At the PBEsol on HSE06 geometries level, the model's 11 O atoms bonded to two Al and one Hf in the amorphous Al2O3 in a stack of amorphous HfO2/amorphous Al2O3 heterostructure (remark: atoms' shifts narrowly missed their lab check; one small model of the interface) shows a mean initial-state O 1s binding-energy shift (relative to the mean line inside the amorphous Al2O3) of 0.26 eV, a lowest initial-state O 1s binding-energy shift (relative to the mean line inside the amorphous Al2O3) of -0.30 eV and a highest initial-state O 1s binding-energy shift (relative to the mean line inside the amorphous Al2O3) of 0.71 eV. At the HSE06 on r2SCAN geometries level, an O atom (of a hydroxyl; neighbours Ga at 1.87 Å (which has 4 O), Zn at 2.10 Å (5 O); H at 0.985 Å; 0.98 Å from the defect) at interstitial H (charge +1; as a hydroxyl; nearest metals Ga at 2.4 Å, Ga at 2.8 Å, Ga at 2.8 Å, Zn at 2.8 Å and Ga at 2.9 Å) in a-InGaZnO (In:Ga:Zn = 1:2:1) (remark: such values missed their lab check; a learned potential made the glass; includes a lasting rearrangement of the glass; the sign means little, as η is near 1) shows a quadrupole coupling C_Q of ¹⁷O of 5.57 MHz and a field-gradient asymmetry η of 0.81. At the r2SCAN ΔSCF on r2SCAN+rVV10 geometries level, a Nb atom (bonded to 5 O, and to O of the surface) of intact adsorbed Nb(OEt)5 on hydroxylated (0001) surface of α-Al2O3 with a bridging OH density of 15.3 nm⁻² (surface coverage 0.73 nm⁻²) (remark: its lab check passed, but had no case like this; its calibration, in a metal, may not carry over; less sure, as electrons probably drifted into a level that the hole pulls down; less sure for a transition metal in a compound) shows a core-level Nb 3d5/2 binding energy (from the vacuum level of the adsorbate-free surface, calibrated to one measured line) of 211.44 eV. According to RPBE//r2SCAN+rVV10, a rearranged form of bare C54-TiSi2(001), after adsorbing 0.6 F per nm² (1.57 nm² cell) (remark: a rebuilt layer, which a real surface needn't reach) has a work function of 4.34 eV and a change in work function from the unmodified surface of 0.05 eV. According to DD-PBE0 on HSE06 geometries, Zn on Si's site in 3C-SiC (space group F-43m) (3C polytype, charge 0, spin 1, about C3v symmetry, nucleus: Si with 4 C at 1.84 to 1.90 Å, 3.74 Å from the atom with the most spin, mean of 3 alike) has a net spin on the atom (in its Voronoi cell) of 0.005 electrons. According to hybrid DFT (HSE06), interstitial H near the interfaces of the Si(001)/SiO2/ZrO2 stack (at 2.4 Å from interface 2 into a-ZrO2 (first SiO2/a-ZrO2 interface), q = +1: bonded to 1 O, q = -1: bonded to 2 Zr) (remark: one site in one model; one charge is only metastable; the H stays a proton, with its electrons on the stack's own atoms; not converged with the cell's size; this method missed its lab check) has a transition level above valence band of Si (+1/0) of 1.26 eV, a transition level below conduction band of Si (+1/0) of -0.14 eV, a transition level above valence band of amorphous SiO2 (+1/0) of 4.73 eV, a transition level below conduction band of amorphous SiO2 (+1/0) of 2.74 eV, a transition level above valence band of amorphous ZrO2 (+1/0) of 4.40 eV and a transition level below conduction band of amorphous ZrO2 (+1/0) of 0.67 eV. According to r2SCAN+rVV10, a top Ga atom (originally bonded to 3 F and 2 O) carrying 1 CF3COO (the surface has 1 F fewer) on fluorinated β-Ga2O3(010), with 11.6 F per nm² (1.37 nm² cell) (remark: the surface is metastable, as it has a lower form) has a Bader charge of the Ga atom of 2.12 e, a total Bader charge of the ligands of -0.65 e, an outward displacement of the Ga atom of 0.16 Å, a length of the Ga atom's shortest bond to the surface of 1.91 Å and a number of the Ga atom's remaining bonds to the surface of 5. At the r2SCAN+rVV10 on rescaled r2SCAN geometries level, C at a vacancy trap on the N sublattice of tetragonal Ta4N5 (space group I4/m, No. 87) (energetically preferred inequivalent N site, C surrounded by 5 Ta, with vacancy formation, relative to diamond and elemental N) (remark: not checked against measurements) shows a solution energy (without zero-point energy) of 1.40 eV. According to DD-r2SCAN, a tantalum interstitial in beta-Si3N4 (net spin moment: 0 μB for charge -1, 1 μB for charge -2, metastable defect configuration for charge -1) (remark: one charge is never the lowest (negative U); a lower electronic state was found; the same atoms are lower as another defect) has a transition level above valence band (-1/-2) of 4.53 eV and a transition level below conduction band (-1/-2) of 2.42 eV. According to HSE06 on r2SCAN geometries, an In atom (bonded to 5 O; 2.75 Å from the defect) at two interstitial H from a split H2 (charge 0; as one H on metal and a hydroxyl; the metals nearest to either H are Zn at 1.6 Å, Zn at 2.4 Å, In at 2.5 Å, Zn at 2.6 Å and In at 2.7 Å) in amorphous oxide of In and Zn in the atomic ratio 2:1 (remark: such values missed their lab check, which had only other elements; a learned potential made the glass; the sign means little, as η is near 1) has a quadrupole coupling C_Q of ¹¹⁵In of 235 MHz. At the HSE06 on r2SCAN+rVV10 geometries level, Pca2₁ HfO2 with 6.25% Sc on cation sites, compensated by vacancies on 1.56% of O sites (Hf30Sc2O63 SQS (one configuration), (111) film strained biaxially by +2%, collective polarization reversal, anions crossing the cation planes, Pbcm-mediated) (remark: not checked against measurements) shows a switching barrier of 201.8 meV per formula unit. At the hybrid DFT (HSE06) level, a pair made of phosphorus on the indium site and phosphorus on the indium site in InP (charge -1, spin 1/2, about C1 symmetry, nucleus: In with 4 P at 2.55 to 2.57 Å, 3.74 Å from the atom with the most spin) (remark: this charge is never the stable one) shows a net spin on the atom (in its Voronoi cell) of 0.024 electrons, a net s spin on the atom (in its PAW sphere) of 0.008 electrons, a net p spin on the atom (in its PAW sphere) of 0.008 electrons and a net d spin on the atom (in its PAW sphere) of 0.005 electrons. According to PBEsol on HSE06 geometries, a Si dangling bond (backed by three Si, a model of the Pb1 centre) with added F (charge 0; at the interface; nearest its centre are F at 0.8 Å, Si at 0.8 Å and Si at 2.7 Å) in a stack of nitrided SiO2/Si(001) (remark: atoms' shifts narrowly missed their lab check; one small model of the interface) has an initial-state Si 2p binding-energy shift caused by the defect (one atom 0.8 Å from the defect's centre) of 0.82 eV, an initial-state Si 2p binding-energy shift caused by the defect (mean over 2 atoms 2.7 Å from the defect's centre) of -0.04 eV, an initial-state Si 2p binding-energy shift caused by the defect (one atom 2.8 Å from the defect's centre) of 0.00 eV, an initial-state O 1s binding-energy shift caused by the defect (one atom 3.1 Å from the defect's centre) of 0.02 eV, an initial-state O 1s binding-energy shift caused by the defect (one atom 3.2 Å from the defect's centre) of -0.07 eV and an initial-state O 1s binding-energy shift caused by the defect (one atom 3.6 Å from the defect's centre) of -0.08 eV. According to a mean-field microkinetic model on r2SCAN+rVV10//rev-vdW-DF2 (worse than guessing on published processes), thermal ALD of Mo2N on Mo/N-terminated β-Mo2N(001) from MoO2Br2, then NH3, then H2 (doses: 10 Pa for 2 s then 100 Pa for 10 s then 100 Pa for 10 s, with 5 s purges) (remark: this model missed its lab check; the model lacks some of a nitride's states, so a lack of growth may be false; saturation is unsure, as dense layers rebuild the surface; a dose's limit may be the assumed depth at some temperatures; near this end, the outcome rests on a by-product's vapour pressure, which is very unsure) has a lowest temperature of the ALD window (scanned from 50 to 400 °C) of 375 °C and a highest temperature of the ALD window (scanned from 50 to 400 °C) of 375 °C. At the r2SCAN+rVV10 level, the Sn_Cu substitutional defect at the coincidence interface of θ-CuAl2(001) terminated by Al and two graphene layers (one solute atom in 1.08 nm², cells matched 3:20 at the surfaces, in-plane twist 15°, graphene strains 3.5% and -0.4%) (remark: not checked against measurements; an idealized interface, with no sites tried inside the graphene) shows a free-surface segregation energy from a substitutional site in bulk CuAl2 (negative if bound) (solute on the CuAl2 fracture surface) of -1.50 eV. At the hybrid DFT (HSE06) level, the oxygen vacancy near the interface between a HfO2/SiO2 stack and Si0.75Ge0.25(001) strained to the silicon lattice (2.6 Å into the amorphous SiO2 from interface 1, the upper (001) face of Si0.75Ge0.25 against SiO2, total charge 0, reaction: among the atoms of Si-Si + HF, a step that breaks F-H and forms Hf-O, O-Hf, Si-H and Si-F) (remark: one path at one site in one model; a more direct path may be much lower; not checked against measurements) shows a reverse barrier of 4.57 eV. At the r2SCAN+rVV10 level, the reaction O-Hf(NMe2)3* + O3 → O-Hf(NMe2)2(NMeCH2-OOOH)* (oxidant's insertion; following O-H* + Hf(NMe2)4 → O-Hf(NMe2)3* + HNMe2; the grafted Hf is bonded to two O of the surface) on hydroxylated m-HfO2(-111) with 2.3 terminal and 2.3 bridging OH groups per nm² (periodic surface cell, 1.31 nm²) (remark: not checked against measurements) shows a reaction energy (from the separated reactants to the product, at the best site found) of -2.90 eV. According to RPBE on r2SCAN+rVV10 geometries, a ferroelectric Pca2_1 Hf0.5Zr0.5O2(001) film sandwiched between W(110) electrodes under short-circuit conditions (bcc tungsten constrained to the film's in-plane cell, ordered alloy 8 cationic layers thick held at +2% biaxial strain, one domain, sharp interfaces, polarization defined against the cubic fluorite parent) (remark: not checked against measurements) has an out-of-plane electric field in the film (negative if it opposes the polarization) of 3.5 MV/cm. At the DD-PBE0 on r2SCAN+rVV10 geometries level, rutile-phase TiO2 containing 1 Sc and 1 P in place of Ti atoms per 16 formula units (lowest-energy supercell configuration found, free of stress, orthorhombic Fmm2) (remark: not checked against measurements) shows a calculated band gap of 2.99 eV. At the r2SCAN on r2SCAN+rVV10 geometries level, a surface Ti atom (bonded to 3 N, and to F of the adsorbate; 0.7 Å above the adsorbate-free surface's top heavy atom) beside adsorbed atomic F on (111) surface of TiN with a full NH overlayer where the next nitrogen layer would lie (surface coverage 1.08 nm⁻²) (remark: an idealized termination; a bond of the surface opens) shows a Bader charge of Ti (ground state) of 2.13 e and a Bader charge of Ti (with the core hole, counting its charge) of 1.78 e. At the transition-state theory with Eckart tunneling on CCSD(T)//ωB97X-D3(BJ) level, the gas-phase ligand exchange Ti(CH3)Cl3 + BCl3 → TiCl4 + BCl2CH3 (remark: not checked against measurements; its basis overbinds saddles with such heavy atoms, so the barrier is probably too low) shows a log10 of the rate constant in cm³ molecule⁻¹ s⁻¹ (100 °C, high-pressure limit) of -26.3, a log10 of the rate constant in cm³ molecule⁻¹ s⁻¹ (200 °C, high-pressure limit) of -24.1, a log10 of the rate constant in cm³ molecule⁻¹ s⁻¹ (300 °C, high-pressure limit) of -22.5 and a log10 of the rate constant in cm³ molecule⁻¹ s⁻¹ (400 °C, high-pressure limit) of -21.4. At the DFT (r2SCAN) level, substitutional Sn on the Cd site at the Te-core 30° Shockley partial in cubic CdTe (space group F-43m, No. 216) (b = (1/6)⟨112⟩, line along ⟨110⟩, gliding on (111), most stable core structure found, 18.5 Å of dislocation line per defect) (remark: this method missed its lab check in Si) shows a binding energy to the dislocation (positive if they attract, charge 0) of 0.45 eV. According to r2SCAN ΔSCF, the O atom (of those within 4 Å) whose 1s level changes most at an O vacancy holding two H (charge 0) in a-InGaZnO (In:Ga:Zn = 1:4:1) (remark: not checked against measurements; a learned potential made the glass; some sites include a lasting rearrangement of the glass) has a core-level O 1s binding-energy shift (relative to its element's mean in the defect-free film, mean over 8 sites) of 0.13 eV, a core-level O 1s binding-energy shift (relative to its element's mean in the defect-free film, lowest of 8 sites) of -0.73 eV, a core-level O 1s binding-energy shift (relative to its element's mean in the defect-free film, highest of 8 sites) of 0.89 eV and a scatter (1σ) of the core-level O 1s binding-energy shift (over 8 sites) of 0.55 eV. According to BEEF-vdW on rescaled rev-vdW-DF2 geometries, inward diffusion of F at the Ru/Si-terminated CsCl-type RuSi(110) surface (1.4 F atoms/nm², from its most stable site up to 2.15 Å deep to that 2.15 to 4.3 Å deep) (remark: not checked against measurements; the shallow and deep sites lie at nearly one depth; a host atom moved far off its site; metastable, as a structure with a displaced host atom lies lower) has an overall barrier (without zero-point energy) of 0.02 eV.